1. copper germanium sulphide (Cu2GeS3) (space group No. 44), at a pressure of 10 GPa: DFT-LDA DOS within ~0.2 eV of EF 0.052 states/eV per atom
2. Ca2TiSnPN3 (space group No. 6), under biaxial strain of +1.2% in the (001) plane: hybrid DFT (HSE06) calculated band gap Eg 0.9 eV
3. In2AlGaP2As2 (space group No. 35): hybrid DFT (HSE06) calculated density 4.627 g/cm³, average nearest-neighbor distance 2.455 Å
4. Ru2CuAl4 (space group No. 139): DFT (PBEsol) min. optical phonon freq. at Γ (imag. as negative) 106.1 1/cm
5. CaBe2Ge2-type LaPt2Ge2: DFT (PBEsol) DOS within ~0.2 eV of EF 0.541 states/eV per atom
6. LuNbCo4 (space group No. 216): DFT (PBEsol) formation enthalpy -0.2 eV per atom
7. Cu3Co5 (space group No. 25): DFT (r2SCAN) (remark: doubtful: it includes the strain energy of another functional's geometry) formation enthalpy 0.1 eV per atom
8. zirconium trisulphide (ZrS3) (space group No. 63), at a pressure of 4.5 GPa: rev-vdW-DF2 effective mass of electrons 0.41 m_0
9. Zn3In2Se6 (space group No. 146), uniaxial [11-20] strain of +0.75%: MACE-MPA-0 (machine-learned potential) average volume per atom 27 Å³ per atom
10. B7P3As2Sb2 (space group No. 160): GFN1-xTB (tight binding) average volume per atom 14 Å³ per atom
11. Sc4CSeS2 (space group No. 22): DFT (r2SCAN) DOS within ~0.4 eV of EF 0.365 states/eV per atom, energy difference ΔE with respect to the I4/mmm ordered configuration 17.66 meV atom⁻¹
12. NbCrTi4Si2C8 (space group Pm): DFT (r2SCAN) calculated density 4.127 g/cm³, average nearest-neighbor distance 1.949 Å, a-axis lattice constant 5.768 Å, lattice parameter b 3.263 Å, c-axis lattice parameter 10.45 Å, conventional unit cell angle β 90.98 deg
13. PbTiH4 (space group No. 166): hybrid DFT (HSE06) min. optical phonon freq. at Γ (imag. as negative) -459.4 1/cm
14. PtCu6 (space group No. 148), in the unit cell of NiCu6: PET-OMat-S (machine-learned potential) elastic modulus C44 52.61 GPa, ν (Hill average) 0.370, polycrystalline longitudinal sound velocity 5.081 km/s, transverse acoustic velocity vT in polycrystalline form 2.305 km/s, elastic-constant Debye temperature TD 341.7 K
15. CrIr7 (space group No. 225): DFT (PBEsol) DOS within ~0.2 eV of EF 0.895 states/eV per atom, spin polarization near the Fermi level 11.05 %, Voigt–Reuss–Hill shear modulus 234.3 GPa, polycrystalline Young's modulus (Hill) 577.5 GPa, elastic modulus C11 606.0 GPa, elastic modulus C12 236.4 GPa
16. Pd2CuIn (space group No. 123): DFT-LDA DOS within ~0.2 eV of EF 0.212 states/eV per atom